First-principles data

At the EAM (force field) level, Mo5CuAl2 [P-4m2] (remark: without LO-TO splitting) shows a highest Γ-point phonon frequency of 315 1/cm.

According to vdW-DF-cx, SrIr2Zn [#166] (remark: without LO-TO splitting) has a highest Γ-point phonon frequency of 255 1/cm.

According to r²SCAN, InAl2N3 [#119] (-3% uniaxial strain along [110]) (remark: without LO-TO splitting) has a highest Γ-point phonon frequency of 753 1/cm.

According to GGA-PBEsol, Sr4Sb2O [#107] (+2% uniaxial strain along [001], other dimensions held) (remark: without LO-TO splitting) has a highest Γ-point phonon frequency of 285 1/cm.

According to r²SCAN, Nb4Rh4Sn3Sb [#215] (+0.5% biaxial strain in the (111) plane) (remark: without LO-TO splitting) has a highest Γ-point phonon frequency of 221 1/cm.

At the HSE06 level, In3BN2P2 [#115] (-1.5% biaxial strain in the (001) plane) (remark: without LO-TO splitting) shows a highest Γ-point phonon frequency of 675 1/cm.

According to r²SCAN, wolframite-type MgMoO4 [#13] (-3.6% biaxial strain in the (001) plane, other dimensions held) (remark: without LO-TO splitting) has a highest Γ-point phonon frequency of 952 1/cm.

At the EAM (force field) level, TaPd [P4/nmm] (-1.6% uniaxial strain along [100]) (remark: without LO-TO splitting) shows a highest Γ-point phonon frequency of 165 1/cm.

According to HSE12, Mg2Zr2Hg [#139] (remark: without LO-TO splitting) has a highest Γ-point phonon frequency of 253 1/cm.

At the GGA-PBEsol level, ordered MgS0.5Te0.5 [#31] (at 1.5 GPa) (remark: without LO-TO splitting) shows a highest Γ-point phonon frequency of 349 1/cm.

At the HISS level, MgCu2SiSeTe3 [#8] (+1.5% biaxial strain in the (001) plane) (remark: without LO-TO splitting) shows a highest Γ-point phonon frequency of 396 1/cm.

At the PET-OMat-S+D3(BJ) (machine-learned potential) level, AcRhH6 [#166] (-3% biaxial strain in the (0001) plane) (remark: without LO-TO splitting) shows a highest Γ-point phonon frequency of 1975 1/cm.